Calculated properties

- ScZnSn (Pnma): DFT-HSE06 density of states within about 0.4 eV of the Fermi energy 0.422 states/eV per atom
- La₄Fe₂AlGaC₂ (I4/mmm, #139): LDA+SOC density of states within about 0.4 eV of the Fermi energy 0.840 states/eV per atom, maximum local spin moment 0.207 μ_B, maximum absolute local orbital moment 0.027 μ_B
- Cr₄NiGaS₈ (I4̄m2, #119), Bi replacing S (next to 3 Cr and 1 Ni), 1 in 16: SCAN+rVV10 (remark: doubtful) density of states within about 0.4 eV of the Fermi energy 0.251 states/eV per atom, spin polarisation in the vicinity of the Fermi level 28.32 %, total spin magnetic moment of the cell 21.18 μ_B, maximum local spin moment 2.931 μ_B
- YLu₂AlLa₁₂O₄ (Pmm2, #25): r2SCAN+D3(BJ) density of states within about 0.4 eV of the Fermi energy 0.883 states/eV per atom, ΔH_mix relative to YLuLa₆O₂ (Pmma) and LuAlLa₆O₂ (Pmma) 10.19 meV/atom
- Mg₃Ir₂ZnSi₂ (P3m1, #156): DFT-r2SCAN density of states within about 0.4 eV of the Fermi energy 0.247 states/eV per atom
- CaAu7 (Fm-3m), neutral Ca-on-Au antisite (next to 12 Au), 32-atom cell: MS1 density of states within about 0.4 eV of the Fermi energy 0.332 states/eV per atom
- Sr₃Pt₄Zn₄ (C2/m, #12), Ga replacing Zn (4-fold site), 1 in 12: DFT-PBEsol density of states within about 0.4 eV of the Fermi energy 0.375 states/eV per atom
- Ca6AuAg (I4/mmm), neutral H interstitial, 32-atom cell: DFT (LDA) density of states within about 0.4 eV of the Fermi energy 0.854 states/eV per atom
- HfZrSe₂Te₂ (P3̄m1, #164), Sb replacing Se (next to 3 Hf), 1 in 16: MS-B86bl density of states within about 0.4 eV of the Fermi energy 0.220 states/eV per atom
- In3N2As (P3m1): OFR2 density of states within about 0.4 eV of the Fermi energy 0.141 states/eV per atom
- Au2Cu3InSn6 (Cm), neutral Cu vacancy (next to 1 Au, 1 Cu and 6 Sn), 36-atom cell: DFT-PBEsol density of states within about 0.4 eV of the Fermi energy 0.360 states/eV per atom
- Y₄Ag (I4/mmm, #139), neutral Ag self-interstitial, 25-atom cell: WC density of states within about 0.4 eV of the Fermi energy 1.371 states/eV per atom